Calculations on Pt8NiPd (P4/m) (-1.6% biaxial strain in the (001) plane) with GGA-PBEsol (remark: without LO-TO splitting) yield a maximum zone-center phonon frequency (no LO-TO splitting) of 206 cm^-1.
Calculations on InScCu4 (F-43m) with MACE-MPA-0 (machine-learned potential) (remark: without LO-TO splitting) yield a maximum zone-center phonon frequency (no LO-TO splitting) of 276 cm^-1.
Calculations on Ca6S5Se (C2/m) with PET-OMAD-S (machine-learned potential) (remark: without LO-TO splitting) yield a maximum zone-center phonon frequency (no LO-TO splitting) of 269 cm^-1.
With r²SCAN, we obtain for RhPSe (P213) (remark: without LO-TO splitting) a maximum zone-center phonon frequency (no LO-TO splitting) of 395 cm^-1.